| Compound | System | Theory | Remark | Frozen-atom removal energy (to take neutral SiF far away with every atom frozen) [eV] |
|---|---|---|---|---|
| slab of Si(100)-(2×1) with each dimer atom capped by one H and 1.7 caps per nm² subsequently exchanged for F | recoil ejection of SiF from the surface, COM kick to SiF along the outward normal, 3 Si-Si bonds to slab, group's Si at depth 1.51 Å from topmost atom, A_cell = 1.18 nm², T = 0 K | DFT (r2SCAN) | this method missed its lab check on differences between elements' cohesive energies | 6.41 |